According to ωB97M-V//ωB97X-D3(BJ), the dipolar dissociation (DD) channel e⁻ + GeH₃Br → H⁻ + [GeH₂Br]⁺ + e⁻ (gas phase) (remark: not checked against measurements) has a reaction threshold energy from thermochemistry at 0 K of 10.53 eV.
According to HSE06, Au on Si's site in 4H-SiC [P63mc] (on the hexagonal site of Si, net spin 3 μB at charge 0 and 2 μB at charge -1) (remark: such energies were too low in their lab check) has a classical (Franck-Condon) emission energy for radiative electron capture at charge 0 of 1.33 eV, a vertical absorption energy for exciting an electron from the defect at charge -1 to the conduction band of 1.86 eV, a vertical emission energy for radiative hole capture at charge state -1 of 1.28 eV and a vertical optical ionization energy, hole to the valence band, initial charge state 0 of 1.81 eV.
At the ωB97X-D3(BJ) level, gaseous YH(vinyl)2 (name: hydridodivinylyttrium) shows an Y partial atomic charge (Hirshfeld) of 0.76 e, a partial charge (Hirshfeld) of the lone H on central Y of -0.27 e and a Hirshfeld charge on each vinyl ligand of -0.24 e.
At the r2SCAN level, Ti on La's site next to a vacancy of La in hexagonal La2O3 [P-3m1] (in the lowest form on its migration path) (remark: not checked against measurements) shows a min eig(P_ij), elastic dipole tensor, q = -2, E_F − E_VBM = 0 (positive for expansion) of -5.3 eV, a median eigenvalue of P_ij for q = -2 and E_F = E_v (positive = lattice expansion) of -2.0 eV and a highest principal component of the elastic dipole tensor, P_max (charge state -2, Fermi level at the valence band maximum, positive for expansion of the host) of 0.7 eV.
According to TASK, CaPt₅ [P6/mmm, No. 191] (remark: not checked against measurements) has a ρλ along the a axis at constant λ of 14.8 ×10⁻¹⁶ Ω m², a ρ₀λ product along c (constant mean free path approximation) of 8.56 ×10⁻¹⁶ Ω m² and a directionally averaged resistivity–mean free path product, constant-λ approximation of 11.9 ×10⁻¹⁶ Ω m².
At the LAK + Boltzmann transport with a constant mean free path level, La₂Sn₅ [Cmmm, No. 65] (r2SCAN-optimized geometry with lattice parameters a < c < b) (remark: the same calculation in r2SCAN missed its lab check; so anisotropic that a polycrystal's value can lie far from the mean) shows an apparent carrier concentration from the magnitude of the mean Hall coefficient at 295 K of 1.44 ×10²² cm⁻³ and a μ_H/λ at 295 K (mean free path λ in nm) of 1.62 cm2/V·s.
According to r2SCAN with half a core hole, an O atom (neighbours Zn at 1.89 Å (which has 3 O), Zn at 1.98 Å (4 O), Zn at 2.00 Å (4 O), Zn at 2.00 Å (4 O)) in a-InGaZnO₄ (defect-free quenched configuration #1, spectral broadening 1 eV, measured ZnO peak used as the energy calibration standard) (remark: not checked against measurements; a learned potential made the glass) has an O K-edge absorption cross section at the 1st of 2 peaks of 1.04 Mb and an O K-edge absorption cross section at the 2nd of 2 peaks of 0.48 Mb.
According to r2SCAN, an O atom (bonded to 1 In and 3 Zn at 1.96 to 2.20 Å) in amorphous In-Ga-Zn oxide (In:Ga:Zn = 4:2:3) (defect-free, quenched sample 5) (remark: such values missed their lab check; a learned potential made the glass) has a ¹⁷O quadrupolar coupling constant C_Q of 1.45 MHz and a η_Q of 0.89.
At the r2SCAN level, a Ga atom (bonded to 5 O; 3.57 Å from the defect) at an O vacancy (charge 0; the missing O was bonded to 3 Ga; nearest metals Ga at 1.5 Å, Ga at 1.7 Å, Ga at 2.2 Å, Ga at 3.3 Å and Ga at 3.5 Å) in a-Ga₂O₃ (remark: not checked against measurements; a learned potential made the glass; with the core hole its sign may differ) shows a Ga 1s XPS binding energy shift (initial-state approximation) referenced to the mean of all Ga sites in the defect-free film of -0.02 eV and an initial-state contribution to the Ga 1s binding energy shift, referenced to the same atom with no defect present of -0.05 eV.
According to PBEsol, decohesion at a (0001) layer of silver atoms substituting for cobalt in cobalt metal (Co) [P6₃/mmc, No. 194] (Ag areal density 4.78 nm⁻², i.e. 1 per 4 in-plane primitive cells, uncharged cell, interlayer spacing 1.98 Å at the cut) has an unrelaxed E_sep (opening δ = 0.25 Å) of 0.387 J m-2, an unrelaxed E_sep (opening δ = 0.45 Å) of 0.980 J m-2, an unrelaxed E_sep (opening δ = 0.54 Å) of 1.268 J m-2, an unrelaxed E_sep (opening δ = 0.65 Å) of 1.621 J m-2, an unrelaxed E_sep (opening δ = 0.9 Å) of 2.353 J m-2 and an unrelaxed E_sep (opening δ = 1.4 Å) of 3.412 J m-2.
According to PBEsol, rock salt GaN with Mg on 8.33% of the cation sites and Hf on 8.33% of the cation sites (stress-free, one quasi-random Ga40Mg4Hf4N48 cell) (remark: the same calculation in r2SCAN+rVV10 missed its lab check) has an energy above the wurtzite phase of 594.0 meV per formula unit.
According to PBEsol, wurtzite Zn0.67Mg0.33O with Li on 8.33% of the cation sites and compensating vacancies on 4.17% of the O sites (stress-free, one quasi-random Zn28Mg16Li4O46 cell, single domain) (remark: not checked against measurements) has a piezoelectric tensor element e33 of 1.37 C/m2, a piezoelectric tensor element e31 of -0.54 C/m2, a piezoelectric tensor element e15 of -0.42 C/m2 and an e31,f piezoelectric coefficient of a substrate-clamped film of -1.28 C/m2.
At the r2SCAN+rVV10 on r2SCAN geometries level, (110) cleavage of lead monosulfide (PbS) [Fm-3m, No. 225] (interlayer spacing 2.11 Å at the cut, mixed Pb/S termination on both faces) (remark: not checked against measurements; may depend on the slab's thickness) shows a relaxed W_sep (1×1 cell, total for the two surfaces) of 1.072 J m-2.
According to ωB97X-D3(BJ), gaseous Ga(OMe)3 (name: trimethoxogallium) has an E_ZPE of 3.421 eV.
According to LDA, Sc- and P-codoped o-Hf₀.₅Zr₀.₅O₂ (Pca2₁), Sc at 3.12% and P at 3.12% of the cation sublattice (fully relaxed (zero stress), one Hf₁₅Zr₁₅ScPO₆₄ SQS realization, single ferroelectric domain, Voigt axes 1 ∥ long lattice vector and 3 ∥ P counted from fluorite) (remark: not checked against measurements) has a 33 component of the piezoelectric strain tensor d of -2.5 pm/V, a 31 component of the piezoelectric strain tensor d of -1.7 pm/V, a 32 component of the piezoelectric strain tensor d of -2.4 pm/V, a 15 component of the piezoelectric strain tensor d of -1.6 pm/V, a 24 component of the piezoelectric strain tensor d of 8.5 pm/V and an effective d33,f of a film clamped by its substrate, along c of -3.95 pm/V.
According to r2SCAN+rVV10, the reaction SiMe3(NMe2) → SiMe3* + NMe2* (dissociative adsorption) on unpassivated Ge(100) p(2×2) surface with buckled dimers (surface supercell of 1.28 nm²) has a d(Si–Ge) at the TS (bond formed) of 2.66 Å, a d(N–Ge) at the TS (bond formed) of 1.98 Å, a d(Si–N) at the TS (bond cleaved) of 2.40 Å and a lower bound on ν‡ (imaginary mode, absolute value) of 120 cm-1.